Formula & Symmetry & System & experiment & Theory & Remark & Result \\
\hline
zinc-blende BP & F-43m & - & band gap 2.0 eV (zinc blende) & DFT (r2SCAN) & - & calculated largest energy gap near the Fermi level 1.410 eV; calculated HOMO-LUMO gap 1.410 eV \\
C54 titanium disilicide (010) & No. 70 & t_film = 4.1 Å & - & AM05 & doubtful: it includes the strain energy of another functional's geometry & surface energy per unit area 2.27 J m⁻² \\
C5Hf2Ta3 & No. 12 & neutral vacancy on the Ta sublattice (VTa) (site 1 of 2), periodic cell with 30 atoms & - & DFT (PBEsol) & - & average DOS within approximately ±0.4 eV of the Fermi level 0.275 states/eV per atom \\
MoS2Te2V & No. 156 & neutral vanadium-on-Mo antisite defect, periodic cell with 24 atoms & - & DFT-LDA & - & average DOS within approximately ±0.4 eV of the Fermi level 0.556 states/eV per atom; spin polarization around the Fermi energy -13.65 %; total magnetic moment per cell 2.957 μB; largest local magnetic moment (spin contribution) 0.595 μB \\
TiGeSi & C2/c & (001) surface, 6.5 Å film & - & PET-OMAD-S (machine-learned potential) & - & surface energy per unit area 1.83 J m⁻² \\
ferric niobate (010) & No. 65 & t_film = 13.4 Å & - & DFT (PBEsol) & not the ground state & magnetization M 0.81 μ_B/atom \\
cubic aluminium nitride (110) & No. 216 & t_film = 4.7 Å & - & DFT (PBEsol) & doubtful: it includes the strain energy of another functional's geometry & surface energy per unit area 2.48 J m⁻² \\
In2P6Sc3Y & No. 12 & - & - & LAK & - & calculated band gap 0.00 eV \\